Simulation summary

crystal	symmetry	functional	remark	enthalpy of mixing ΔH$_{mix}$ from the P42/mnm end members NbS$_2$ and TaS$_2$ [meV/atom]
TaNbS4	I41md	MS1	doubtful: it includes the strain energy of another functional's geometry	-3.329